Calculated properties

Hf3NaS6 in C2/m, #12, wavelength: 633, thickness: 10 / r2SCAN+rVV10 / polarised reflectance contrast ΔR at 633 nm 1 points
LiGe2N3 in Cmc21 / the Wannier-Mott model (on r2SCAN's masses and permittivity) (remark: by the Wannier-Mott model) / computed exciton binding energy Eb accounted for in the optical band gap 0.13 eV
Cd2HgS3 in Cc, #9 / r2SCAN+rVV10 / atomic volume 25.2 Å³ per atom
Pd4Se in P-421c, #114 / isotropic Eliashberg theory in r2SCAN / isotropic Eliashberg Tc (r2SCAN, SOC-corrected where applicable) 0.0 K
anti-Ruddlesden–Popper Bi2Ca4O / DFT (r2SCAN) / r2SCAN-calculated ε_inf 8.69
ZnCd4O5 in I-4, #82 / DFT (r2SCAN) / heat of formation -1.25 eV/atom
Ta3W2 in I4/mmm, (110) surface / r2SCAN+rVV10 / surface energy 3.27 J/m2
HfTa2N in P4/nmm / the Boltzmann equation for a metal (on r2SCAN's electron-phonon coupling, with PBEsol's spin-orbit correction) / electronic mean free path ℓ at room temperature from r²SCAN, with any spin–orbit coupling correction included 3.5 nm / phonon-limited electrical resistivity at room temperature 37.66 μΩ cm / r2SCAN resistivity of a square wire of width 8 nm at room temperature, including any spin-orbit correction 43.8 μΩ cm / Drude relaxation time at room temperature (r2SCAN, with any spin-orbit correction) 6.7 fs / resistivity along the most resistive direction divided by that along the least resistive (r²SCAN, any spin-orbit correction included) 1.83 / phonon-limited resistivity at room temperature along the most conductive direction (r2SCAN, with any spin-orbit correction) 31.98 μΩ cm
ilmenite SnTiO3 / Boltzmann equation in r2SCAN+rVV10 / off-diagonal share of the lattice thermal conductivity at room temperature from r2SCAN Boltzmann transport 3.14 % / average relative linewidth ⟨Γ/ω⟩ at room temperature from the r2SCAN phonon Boltzmann equation 3.17 % / direction-averaged lattice thermal conductivity κL at room temperature from dispersion-corrected r2SCAN 10.6 W/mK
Sn2W in Fddd, #70 / DFT (r2SCAN) / heat of formation 0.27 eV/atom
(11-20) Al4Co5Mn surface in R-3m, #166 / DFT (r2SCAN) / surface energy 2.36 J/m2
C36 MgNi2 in P63/mmc / r2SCAN+rVV10, for the best-conducting or the mean polarisation (remark: above a zero of ε1 at 3.73 eV that is too damped to count) / lowest plasmon energy (best-conducting or mean polarization) 11.42 eV